First-principles data

tetragonal NbLuO4 [P-4m2, tetragonal], at 16 GPa by PBE+rVV10L -> mean atomic volume 10.5 Å3/atom
monoclinic SnMo2TiSe8 [C2/m, monoclinic], -3% uniaxial strain along [001] by GGA-PBEsol -> mean atomic volume 21.9 Å3/atom
monoclinic Ir2PdPtSi4 [Pm, monoclinic] by MACE-MPA-0 (machine-learned potential) -> mean atomic volume 14.8 Å3/atom
HfNi2Sb [P63/mmc], +3% biaxial strain in the (11-20) plane by MACE-MPA-0 (machine-learned potential) -> mean atomic volume 16.4 Å3/atom